First-principles data

r2SCAN meta-GGA run on kesterite Ag2ZnSnS4, V_Ag^0 center, Ag-rich chemical potentials finished: defect formation energy = 1.02 eV
r2SCAN+rVV10 run on Cu2MgSiTe4 (I-42m) finished: volume = 27.4 Å³/atom